- B2 TaW: PBEsol + spin-orbit coupling ωp 8.0 eV, rms Fermi velocity √⟨v_F²⟩ 0.69 ×10⁶ m/s, N_↑(EF) + N_↓(EF) 0.85 per eV per atom, electron-phonon interaction constant λel-ph 0.38, transport e-ph coupling strength (λtr) 0.36, phonon energy at which the cumulative transport electron-phonon coupling reaches half its total 19 meV
- tetragonal CaGa2Al2 in I4/mmm, #139: r2SCAN ωp 4.7 eV, rms Fermi velocity √⟨v_F²⟩ 0.73 ×10⁶ m/s, electron–phonon coupling-weighted log-average phonon energy ħω_log 15 meV, coupling-weighted RMS phonon energy 21 meV, EPC constant λ × second moment of the phonon energy ⟨ω²⟩ 220 meV², phonon energy ħω where cumulative λ(ω) reaches λ/2 15 meV
- hexagonal LaZn5 in P6/mmm, #191: r2SCAN plasma energy ħω_p along a 4.0 eV, ωp (E ∥ c) 5.0 eV
- tetragonal LaRh2B2C in I4/mmm, #139: r2SCAN plasma energy ħω_p along a 4.8 eV, ωp (E ∥ c) 3.6 eV